First-principles data

formula; symmetry; case; method; remark; result
the reaction RuO(CH3)F3* → RuOF3* + CH3* on Ru(0001); -; -; rev-vdW-DF2; "this method missed its lab check; further bonds break past the saddle"; activation barrier relative to the adsorbed reactant 0.53 eV
SrAu5; P6/mmm; (11-20) top surface, current in that plane and perpendicular to [0001], single crystal with fully diffuse surfaces; r2SCAN + a Boltzmann size-effect model; "not checked against measurements; its bulk resistivity comes from a calculation that missed its lab check"; "ρ_film (5 nm, 295 K) 41.0 micro-ohm cm; ρ_film (10 nm, 295 K) 31.4 micro-ohm cm; ρ_film (20 nm, 295 K) 26.7 micro-ohm cm"
gas-phase reaction PCl2(NEtMe) → PCl2 + NEtMe; -; -; PBE0-D3(BJ); -; "initial-state P-N bond length for the ligand that is lost 1.653 Å; summed Wiberg-Mayer bond order to the departing ligand 1.04; relaxed force constant of the bond that breaks 449 N/m; sum of Bader atomic charges over the leaving ligand in the reactant -0.64 e; electronic dissociation energy with fragments kept at their geometries in the reactant 321 kJ mol⁻¹"
fluorinated monoclinic HfO2(-111), with 18.3 F per nm²; -; ligand transfer F* + Si(CH3)4 → CH3* + SiF(CH3)3, which hands CH3 to a top Hf atom (originally bonded to 5 F and 3 O), 1.31 nm² cell; ωB97M-V//r2SCAN+rVV10; "not checked against measurements; other bonds change too; the product has a lower form; the starting site has a lower form; the surface is metastable, as it has a lower form"; "overall reaction energy, separated reactants to separated products 1.51 eV; energy change on desorption of the gaseous product 1.39 eV"
substrate-free 1L-GaS with one adsorbed Cl atom; -; -; rev-vdW-DF2; not checked against measurements; binding energy of the free neutral atom to the sheet (positive if bound) 1.26 eV
4H-SiC; -; Vac_Si–O_i, 4H polytype, charge -1, spin 1/2, on the hexagonal site of Si, about Cs symmetry, nucleus: C with 4 Si at 1.87 to 1.89 Å, 2.87 Å from the atom with the most spin, mean of 2 alike; r2SCAN on HSE06 geometries; in a test radical the isotropic part was over 25% off the all-electron value; "¹³C isotropic hyperfine parameter a_iso 21.5 MHz; axial component b of the carbon-13 hyperfine tensor (A∥ = a + 2b) 3.40 MHz"
aqueous conversion of [Sn(C3H2O4)(H2O)2] (seesaw, singlet, ligand bound by 2 carboxyl O) to [Sn(C3H2O4)(H2O)3] (square pyramidal, singlet, ligand bound by 2 carboxyl O); -; "balanced by liquid water; ligand, in any protonation state: malonate"; ωB97M-V/SMD//B3LYP-D4 with 12 explicit outer waters and a learned potential's vibrations; "not checked against measurements; unsure by about 10 kJ/mol"; standard ΔG at 25 °C 5.0 kJ mol⁻¹
atomic fluorine adsorbed as a layer on Ni/Si-terminated NiSi(111); -; cell cross-section 1.16 nm^2; rev-vdW-DF2; not checked against measurements; "integral formation energy per adsorbate at 0.9 nm⁻², referred to gaseous F2 -4.47 eV; integral formation energy per adsorbate at 2.6 nm⁻², referred to gaseous F2 -4.47 eV; integral formation energy per adsorbate at 5.2 nm⁻², referred to gaseous F2 -4.26 eV; integral formation energy per adsorbate at 7.8 nm⁻², referred to gaseous F2 -4.08 eV; integral formation energy per adsorbate at 10.4 nm⁻², referred to gaseous F2 -3.90 eV"
second intermediate in the aqueous cleavage of the Si-Si bond of Si(SiH3)F2-SiH3 (a cluster model of silicon) by F⁻; -; "3 further explicit waters, etchant at 1 mol/L, associative path; at this point: with the bond broken and a new group on the center"; ωB97M-V/SMD//B3LYP-D4; -; "Wiberg bond index of the Si–Si bond to the leaving group 0.05; IAO charge on the central Si atom 1.64 e; partial charge on the leaving silicon from intrinsic atomic orbital analysis -0.29 e"
Rh2Si; Pnma; (111) surface, outer planes as cut: Rh/Rh/Rh/Rh at depths of 0.0/0.1/0.3/0.5 Å, axes: 5.5 × 3.9 × 7.4 Å; r2SCAN+rVV10//rev-vdW-DF2; not checked against measurements; surface energy γ (at mid-range chemical potentials) 2.7 J/m2
H-doped β-Ga2O3 (C2/m, 2.78% of O sites substituted, 1.6×10²¹ cm⁻³); -; uncharged dopants in a regular array, each next to 3 gallium atoms (1 in tetrahedral positions), r2SCAN lattice as before doping, mirror-only site symmetry, SOC ignored; HSE06 on r2SCAN geometries; "this method missed its lab check; another form is close in energy, and other methods may prefer it"; calculated ΔEg on doping (host-like band edges) 0.075 eV
amorphous InGaZnO4 of low density (4.75 g/cm³); -; "O atom (bonded to 1 In, 1 Ga and 1 Zn; 2.58 Å from the defect) at interstitial H (charge -1; as a hydroxyl; nearest metals Zn at 2.5 Å, In at 2.6 Å, Zn at 2.6 Å, In at 3.0 Å and Zn at 3.0 Å)"; r2SCAN; "such values missed their lab check; a learned potential made the glass; it may ionize in a larger cell; metals trap two of the electrons, and in HSE06 such forms are almost never as stable as charge +1"; "oxygen-17 quadrupolar coupling C_Q 4.54 MHz; electric field gradient asymmetry parameter 0.56"